DFT results

[transition-state theory on rev-vdW-DF2//r²SCAN+rVV10 (no better than guessing on published processes)] clean molybdenum (110) versus OH-terminated amorphous HfO2 (6.7 OH/nm²), initial uptake of MoCl5 after the inhibitor (dimethylamino)trimethylsilane (100 Pa; a layer with a one-molecule gap in each cell wherever it stays), gas-phase precursor at a pressure of 10 Pa (remark: this method missed its lab check on sticking probabilities; first steps on ideal surfaces, not a film's selectivity; one patch of a glass that a learned potential made; the limits are for a further step that takes 1 s or no time; this approach missed its lab check on selectivity; uptake on Mo(110) may be too high): lower bound on log10 of the ratio of uptake rates, Mo(110) to HfO2, at 250 °C = 0.0, upper estimate of log10 of the uptake rate on Mo(110) relative to HfO2 at 250 °C = 6.2